First-principles data

With rev-vdW-DF2, we obtain for the reaction Al(CH3)3* → Al(CH3)2* + CH3* on Ru(0001) precovered with 2.5 acac per nm² (1.59 nm² cell, acac: acetylacetonate) (remark: this method missed its lab check on clean surfaces' barriers; the barrier may be too low, as DFT didn't follow the whole path; any barrier to entering the layer is left out; the saddle is mainly another motion than the bond's breaking) an energy of the transition state relative to the gas-phase reactant of -0.74 eV. Calculations on an In atom (with a share of the trapped electrons; neighbours O at 2.06, 2.13 and 2.15 Å; nearest metal In at 2.84 Å; 3.14 Å from the defect) at interstitial H (charge -1; as a hydroxyl; nearest metals Zn at 2.5 Å, Zn at 2.6 Å, In at 2.7 Å, In at 2.8 Å and In at 3.1 Å) in amorphous InGaZnO_x (In/Ga/Zn molar ratio 1/3/6) with r2SCAN (remark: such values missed their lab check, which had only other elements; a learned potential made the glass; metals trap two of the electrons, and in HSE06 such forms are almost never as stable as charge +1) yield a quadrupole coupling C_Q of ¹¹⁵In of 325 MHz and a field-gradient asymmetry η of 0.13. Calculations on the W_Hf–Sc_Hf pair in baddeleyite-type hafnia (charge +1, atom: O with 1 W at 1.86 Å, 1 Hf at 2.18 Å and 1 Sc at 2.30 Å, 1.9 Å from the defect) with r2SCAN yield a Bader charge of O (ground state) of -1.14 e and a change in the Bader charge of O (from the perfect crystal) of 0.15 e. Calculations on the reaction AlH3(N(CH3)3)* → AlH2(N(CH3)3)* + H* on Al-terminated γ-TiAl(110) precovered with 7.3 Br per nm² (supercell area of 1.37 nm²) with RPBE//rev-vdW-DF2 (remark: the layer has a lower arrangement that the search missed; the surface itself rearranges; counts from the reactant's rearranged layer; the top may be too high, as its layer is in a higher form than the reactant's; may include a further rebuilding of the surface; it binds differently on the clean surface) yield an energy of the transition state less that on the clean surface, both relative to the gas of 0.25 eV. Calculations on TaI5* → TaI4* + I* on the Al-terminated Al3Ta(110) surface with 7.2 CH3/nm² preadsorbed (supercell area of 1.4 nm²) with optB88-vdW//rev-vdW-DF2 (remark: the same calculation in rev-vdW-DF2 missed its lab check on clean surfaces' barriers; the layer has a lower arrangement that the search missed; the layer rearranges into a higher form than its reference, and a lower one may exist; only an estimate, as no saddle converged) yield an activation barrier from the adsorbed reactant of 0.28 eV. With B3LYP-D4/C-PCM, we obtain for the first transition state in the aqueous cleavage of the B-O bond of B(OH)2-OSi(OH)3 (a cluster model of borosilicate glass) by F⁻ (6 further explicit waters, etchant at 1 mol/L, associative path; at this point: B-F forms) a B-O distance (bond to the leaving group) of 1.384 Å, a magnitude of the imaginary frequency of 223 cm-1, a B-F distance (forming bond) of 2.065 Å and an angle between the forming bond and the bond to the leaving group of 97 degrees. Calculations on the aqueous cleavage of the Si-O bond of Si(CH2CH2CF3)(CH3)2-OSiH3 (a cluster model of a silylated oxide or low-k film) by F⁻ (3 additional explicit water molecules, 1 M etchant, associative mechanism) with ωB97M-V/C-PCM//B3LYP-D4 (remark: this method missed its lab check; the change with temperature is unreliable) yield a log10 of the Eyring rate per bond in s⁻¹ (80 °C, 1 mol/L of etchant) of -1.0. With transition-state theory with Eckart tunneling on CCSD(T)//ωB97X-D3(BJ), we obtain for the gas-phase protolysis TaCl5 + CH3SH → Ta(CH3S)Cl4 + HCl (remark: the same calculation in ωB97M-V missed its lab check on rates; its basis overbinds saddles with such heavy atoms, so the barrier is probably too low) a log10 of the rate constant in cm³ molecule⁻¹ s⁻¹ (100 °C, high-pressure limit) of -17.3, a log10 of the rate constant in cm³ molecule⁻¹ s⁻¹ (200 °C, high-pressure limit) of -16.7, a log10 of the rate constant in cm³ molecule⁻¹ s⁻¹ (300 °C, high-pressure limit) of -16.2 and a log10 of the rate constant in cm³ molecule⁻¹ s⁻¹ (400 °C, high-pressure limit) of -15.8. Calculations on the point defect Ag_Al in alpha-aluminum oxide [R-3c, #167] (charge +1, spin 1/2, about C1 symmetry, nucleus: O with 3 Al at 1.91 to 2.06 Å and 1 Ag at 2.00 Å, 2.0 Å from the atom with the most spin) with HSE06 yield a net p spin on the atom (in its PAW sphere) of 0.032 electrons. With r2SCAN, we obtain for Ru substituting for Ni at the Σ7 (321)[-111] symmetric tilt grain boundary in CsCl-type NiAl (substituting on the most open Ni site, one solute atom per 0.92 nm²) (remark: not checked against measurements) a segregation energy from a substitutional site in bulk NiAl (negative if bound) of -0.16 eV. With r2SCAN+rVV10, we obtain for the band of the bend of OH bonded to Hf and Si (mixed with the Si-O stretch of OH bonded to Si; bend of OH bonded to Si; 2 modes per cell) at the reacting site before the step Hf-O-H* + Ti(OMe)4 → Hf-O-Ti(OMe)3* + MeOH (earlier: HfCl4 binds at O-H and loses Cl as HCl, then H2O replaces the grafted group's Cl with OH, releasing HCl (three times)) on OH-terminated α-cristobalite SiO2(101) with 4.9 single Si-OH groups per nm² (1.6 nm² surface cell) a share of the named motion in the band of 36 %. Calculations on the reaction Ir(acac)(CO)2* + O* → Ir(CH3C(O)CHC(CH2)O)(CO)2* + OH* on Ir(100) (acac: acetylacetonate) with harmonic transition-state theory on optB88-vdW//rev-vdW-DF2 (remark: the same calculation in rev-vdW-DF2 missed its lab check on barriers; no saddle was found on the path) yield a log10 of the forward rate constant in s⁻¹ (200 °C, per site at unit coverages) of 4.7, a log10 of the forward rate constant in s⁻¹ (300 °C, per site at unit coverages) of 6.1, a log10 of the forward rate constant in s⁻¹ (400 °C, per site at unit coverages) of 7.0 and a log10 of the backward rate constant in s⁻¹ (300 °C, per site at unit coverages) of -0.5. Calculations on gaseous Ti(NEt2)4⁺ (doublet, cation of: tetrakis(diethylamido)titanium) with ωB97X-D3(BJ) yield a shortest Ti-N distance (center to ligand) of 1.860 Å, a longest Ti-N distance (center to ligand) of 2.137 Å, a smallest N-Ti-N angle of 102 degrees and a largest N-Ti-N angle of 121 degrees. With r2SCAN, we obtain for an In atom (with a share of the trapped electrons; neighbours O at 2.08, 2.19, 2.25 and 2.64 Å; nearest metal Ga at 2.58 Å; 3.75 Å from the defect) at interstitial H (charge -1; as a hydroxyl; nearest metals Zn at 2.4 Å, Ga at 2.5 Å, Ga at 2.5 Å, Ga at 2.6 Å and Zn at 3.3 Å) in amorphous InGaZnO_x (In/Ga/Zn molar ratio 2/1/3) (remark: a learned potential made the glass; metals trap two of the electrons, and in HSE06 such forms are almost never as stable as charge +1; includes a lasting rearrangement of the glass) a gain of s electrons in the atom's sphere (relative to the same atom without the defect) of 0.15. Calculations on the point defect V_O in cubic scandia (spin magnetic moments of 0 and 1 μB in charge states 0 and -1, respectively) with HISS + one-dimensional multiphonon theory with HSE06 coupling (remark: such values missed their lab check badly, and real capture can be far faster) yield a direct multiphonon capture cross-section at 300 K (electron capture at charge 0) of 1.1e-14 cm². Calculations on Na on Sr's site next to Na on Sr's site in tetragonal SrTiO3 [I4/mcm] (charge -1, spin 1/2, about C1 symmetry, nucleus: Na with 11 O at 2.60 to 2.97 Å, part of the defect, 6.19 Å from the atom with the most spin) with HSE06 (remark: this charge is never the stable one; some of the distortion may be the host's own) yield a quadrupole coupling eQVzz/h of ²³Na of 0.43 MHz and a net spin on the atom (in its Voronoi cell) of 0.000 electrons. Calculations on an O atom (bonded to 3 In and 1 Ga at 1.92 to 2.39 Å) in amorphous In-Ga-O with In:Ga = 2:1 (defect-free quenched configuration #5) with HSE06 on r2SCAN geometries (remark: such values missed their lab check; a learned potential made the glass) yield a quadrupole coupling C_Q of ¹⁷O of 2.71 MHz. Calculations on an antiparallel bilayer of GaSe-type AlS sliding from AbbA BaaB to AbbA CbbC stacking (sites lettered from the bottom, anions in capitals) with r2SCAN+rVV10 yield a lattice constant (fixed at the lone layer's) of 3.557 Å. With r2SCAN, we obtain for carbon grain-boundary diffusion along the CSL Σ5 (310)[001] symmetric tilt boundary in face-centred cubic copper (remark: this method missed its lab check) a migration barrier of the interstitial C (along [001]) of 0.76 eV and a migration barrier of the interstitial C (along [1-30]) of 1.15 eV. With RPBE ΔSCF on r2SCAN+rVV10 geometries, we obtain for a surface Pt atom (bonded to 9 Pt, and to C of the adsorbate; 0.3 Å above the adsorbate-free surface's top heavy atom) beside the adsorbed product of the step SiMe3* → SiMe2* + Me* (earlier: SiMe3(NMe2) dissociates at its bond to NMe2) on uncovered (111) face of platinum (coverage 0.94 × 10¹⁴ cm⁻²) (remark: its lab check passed, but had no case like this; the program warned about the relaxation's electronic state; the product may have lower forms) a core-level Pt 4f7/2 binding energy (from the Fermi level, calibrated to one measured line) of 71.47 eV and a core-level Pt 4f7/2 binding-energy shift (relative to the substrate's own line) of 0.41 eV. With harmonic transition-state theory on r2SCAN+rVV10//rev-vdW-DF2, we obtain for the reaction Si3H8* → SiH3SiHSiH3* + H* on Si-terminated IrSi(011) (axes b < a < c) precovered with 5.1 F per nm² (1.57 nm² cell) (remark: the same calculation in rev-vdW-DF2 missed its lab check on clean surfaces' barriers; an adsorbed state may be short-lived; it may split as it lands; the saddle is mainly another motion than the bond's breaking) a log10 of the forward rate constant in s⁻¹ (200 °C) of 12.2, a log10 of the forward rate constant in s⁻¹ (300 °C) of 12.3 and a log10 of the forward rate constant in s⁻¹ (400 °C) of 12.3. With rev-vdW-DF2, we obtain for the reaction Ni(CH2CHCH2)(Cp)* → Ni(cyclo[CCHCHCHCH])(CH2CHCH2)* + H* on Ni-terminated δ-Ni2Si(100) (axes b < a < c) precovered with 5.7 CH3 per nm² (supercell area of 1.05 nm²) (remark: this method missed its lab check on clean surfaces' barriers; the layer rearranges into a higher form than its reference, and a lower one may exist; the barrier may be too low, as DFT didn't follow the whole path; it binds differently on the clean surface) an energy of the transition state less that on the clean surface, both relative to the gas of 1.76 eV. Calculations on an O atom (neighbours Zn at 1.99 Å (which has 4 O), In at 2.14 Å (6 O), In at 2.23 Å (6 O), In at 2.25 Å (5 O)) in amorphous In-Ga-Zn oxide (In:Ga:Zn = 3:1:2) (defect-free, quenched sample 5, 1 eV broadening, energy scale calibrated to ZnO's measured peak) with LAK with a full core hole on r2SCAN geometries (remark: such values missed their lab check; a learned potential made the glass) yield an onset of the O K-edge absorption (where the cross-section reaches 0.25 Mb) of 531.54 eV, a centroid of the O K-edge absorption (over 528 to 548 eV) of 538.48 eV, a peak energy of the O K-edge absorption (1st of 3 peaks) of 533.1 eV, a peak energy of the O K-edge absorption (2nd of 3 peaks) of 538.0 eV and a peak energy of the O K-edge absorption (3rd of 3 peaks) of 546.5 eV. With DD-r2SCAN, we obtain for vanadium (V, which isn't a vacancy) on Hf's site in HfSiO4 [I41/amd] (net spin 0 μB at charge +1 and 1 μB at charge 0) (remark: such values missed their lab check) an emission width at 0 K (electron capture at charge +1) of 0.56 eV.